1. HfN in Fm-3m, cubic, self-supporting film (orientation (100), thickness 0.68 nm), 3-layer slab: r²SCAN (remark: this method missed its lab check on elements' work functions) Φ 2.09 eV
2. an adlayer of atomic H on Al-terminated Ni2Al3(10-11), 1.21 nm² cell: rev-vdW-DF2 (remark: the surface itself rearranges) work function for an areal density of 14.9 adsorbates per nm² 4.98 eV, mean Bader partial charge summed over each adsorbate, at 14.9 adsorbates per square nanometer -0.77 e, work function for an areal density of 16.5 adsorbates per nm² 4.70 eV, mean Bader partial charge summed over each adsorbate, at 16.5 adsorbates per square nanometer -0.77 e, work function for an areal density of 20.7 adsorbates per nm² 4.85 eV, mean Bader partial charge summed over each adsorbate, at 20.7 adsorbates per square nanometer -0.73 e
3. NH-covered Ir(100), surface cell area 1.19 nm²: rev-vdW-DF2 work function for an areal density of 0.8 adsorbates per nm² 5.50 eV, mean Bader partial charge summed over each adsorbate, at 0.8 adsorbates per square nanometer -0.57 e, work function for an areal density of 3.4 adsorbates per nm² 4.56 eV, mean Bader partial charge summed over each adsorbate, at 3.4 adsorbates per square nanometer -0.59 e, work function for an areal density of 5.0 adsorbates per nm² 3.94 eV, mean Bader partial charge summed over each adsorbate, at 5.0 adsorbates per square nanometer -0.59 e
4. Ni in Fm-3m, cubic, self-supporting film (orientation (110), thickness 0.73 nm), 6-layer slab: r2SCAN on rescaled PBEsol geometries (remark: this method missed its lab check on elements' work functions) Φ 4.12 eV
5. Pt2Si in I4/mmm, free-standing 0.77 nm diameter [100] nanowire, 12 atoms per repeat, as Pt8Si4: PBEsol on rescaled r2SCAN geometries (remark: this method missed its lab check on elements' work functions) Φ 4.76 eV
6. Al2Au in Fm-3m, cubic, self-supporting film (orientation (110), thickness 2.97 nm), 14-layer slab: RPBE on rescaled r2SCAN geometries (remark: this method missed its lab check on elements' work functions) Φ 4.42 eV
7. TiSi2 in Cmcm, orthorhombic, self-supporting film (orientation (001), thickness 1.07 nm), 6-layer slab: RPBE on rescaled r2SCAN geometries (remark: this method missed its lab check on elements' work functions) Φ 4.33 eV
8. niobium (110) surface, bare before adsorption, with 13.0 × 10¹⁴ N atoms/cm² adsorbed, 0.92 nm² surface cell: rev-vdW-DF2//r2SCAN+rVV10 (remark: a rebuilt layer, which a real surface needn't reach; r2SCAN+rVV10 missed its lab check on level shifts) electron work function 4.35 eV, change in surface work function compared with the surface before modification -0.37 eV